First-principles data

With PBEsol, we obtain for Hf2NiGa (P4/mmm) a density of states within about 0.2 eV of the Fermi level of 0.841 states/eV per atom, a mean Fermi velocity of 3.191 10⁵ m/s, a shear modulus (Hill average) of 46.54 GPa, a Young's modulus (Hill average) of 125.6 GPa, an elastic constant C11 of 181.3 GPa and an elastic constant C12 of 109.7 GPa.

Calculations on CsLiZnS2 (I-4m2) with r2SCAN+D3(BJ) yield a lowest optical phonon at the zone centre (negative if imaginary) of 68.75 cm⁻¹, a mean electronic relative permittivity of 4.285, a long-wavelength refractive index (mean over directions) of 2.070 and a birefringence (extraordinary less ordinary index) of -0.117.

With r²SCAN, we obtain for Ru2Ge (Immm, No. 71) a formation energy of 0.08 eV/atom.

With PBEsol, we obtain for ScZrRuIr (F-43m, No. 216) a volume of 16.6 Å³/atom.

With r²SCAN, we obtain for CdSnSe2 (P4/mmm) a density of states within about 0.2 eV of the Fermi level of 0.170 states/eV per atom.

Calculations on MnAg2 (P4/nmm, No. 129) (in the unit cell of TiAg2) with OFR2 yield a density of states within about 0.2 eV of the Fermi level of 0.414 states/eV per atom, a spin polarisation near the Fermi level of -19.31 % and a largest spin moment on one atom of 3.596 μB.

With r²SCAN, we obtain for ordered Mg0.25Hg0.75Se0.25Te0.75 (R3m, No. 160) a volume of 33.3 Å³/atom.

Calculations on TiCu2Al (F-43m, No. 216) (in the unit cell of TiCu2Ga) with HISS yield a calculated band gap of 0.00 eV.

With PBEsol, we obtain for HgZn5Se2Te4 (P3m1) an elastic constant C33 of 102.3 GPa, an elastic constant C44 of 18.24 GPa, a Poisson's ratio (Hill average) of 0.314, a longitudinal speed of sound in a polycrystal of 3.650 km/s, a transverse speed of sound in a polycrystal of 1.902 km/s and an elastic Debye temperature of 210.9 K.

Calculations on zinc-blende MgSe (F-43m, No. 216) ((111) in-plane biaxial strain of +2.4%, no out-of-plane cell relaxation) with PBEsol yield an energy relative to the unstrained cell of 9.750 meV/atom and a mean in-plane stress, positive in tension of 2.412 GPa.

With HSE06, we obtain for tetragonal YNbO4 (I41/a, No. 88) (+1.6% biaxial strain parallel to (001)) a calculated band gap of 5.41 eV. Experimentally, unstrained YNbO4 (C2/c) has an optical gap of 4.3 eV (luminescence excitation spectrum).

With N12, we obtain for V2FeNi9 (Immm, No. 71) a volume of 10.7 Å³/atom.